Calculated properties

formula  space group  system  functional  remark  formation energy [eV]
FePtCu  Imm2  neutral Pt vacancy, 27-atom supercell, referenced to the pure elements  PBEsol  -  2.36
Ga$_{2}$Al$_{2}$AsSb$_{3}$  Cm  neutral As antisite on the Sb site (site 5 of 6), 48-atom supercell, referenced to the pure elements  LDA  doubtful: it includes the strain energy of another functional's geometry  -0.25
Y8As4PSe3  R-3m  neutral Y vacancy (next to 3 As, 1 P and 2 Se), 32-atom cell, from the pure elements  r2SCAN+rVV10  -  3.65
ordered InAs$_{0.5}$Sb$_{0.5}$  Pm  neutral Sb antisite on the In site (site 3 of 6), 24-atom supercell, referenced to the pure elements  MACE-MPA-0 (machine-learned potential)  -  1.06
Ca$_{3}$LaZn$_{8}$  P3  neutral Zn vacancy (site 3 of 4), 36-atom supercell, referenced to the pure elements  PBEsol  -  1.06
RbMnAs  P4/nmm  neutral As antisite on the Mn site, 24-atom supercell, referenced to the pure elements  LDA  doubtful: it includes the strain energy of another functional's geometry  1.29
VHfTaC3  P3m1  neutral Hf vacancy (site 1 of 2), 48-atom cell, from the pure elements  TM  doubtful: it includes the strain energy of another functional's geometry  6.79
TiTa$_{6}$W$_{5}$  Immm  neutral Ti antisite on the W site (site 1 of 3), 24-atom supercell, referenced to the pure elements  HSE06  doubtful: it includes the strain energy of another functional's geometry  0.45
Ga$_{7}$P$_{3}$As$_{2}$Sb$_{2}$  Cm  neutral P vacancy (site 3 of 3), 42-atom supercell, referenced to the pure elements  optPBE-vdW  doubtful: it includes the strain energy of another functional's geometry  2.64
Nb$_{6}$Mo$_{5}$Ge  C2/m  neutral Ge antisite on the Mo site (site 2 of 3), 24-atom supercell, referenced to the pure elements  r2SCAN+SOC  doubtful: it includes the strain energy of another functional's geometry  -0.14
Mg$_{6}$CuGaO$_{8}$  P4/mmm  neutral Cu antisite on the Mg site (site 1 of 3), 32-atom supercell, referenced to the pure elements  LDA  doubtful: it includes the strain energy of another functional's geometry  4.39
Zr$_{4}$C$_{2}$SbAs  P$\bar{6}$m2  neutral O in an interstitial position, 32-atom supercell, referenced to the pure elements  vdW-DF-cx  doubtful: it includes the strain energy of another functional's geometry  -2.31
Zr$_{2}$Cu$_{2}$GeSiSb$_{2}$  P$\bar{4}$m2  neutral Si vacancy, 32-atom supercell, referenced to the pure elements  r2SCAN+SOC  doubtful: it includes the strain energy of another functional's geometry  1.52
Sr2LaCoMnO7  I4mm  neutral O vacancy (next to 1 Co), 48-atom cell, from the pure elements  HSE06  doubtful: it includes the strain energy of another functional's geometry  2.93
Al$_{4}$NP$_{3}$  Amm2  neutral N vacancy, 32-atom supercell, referenced to the pure elements  PBEsol  -  3.22
Zn$_{6}$Se$_{5}$Te  Cm  neutral Te antisite on the Se site (site 4 of 5), 36-atom supercell, referenced to the pure elements  PBEsol  -  0.59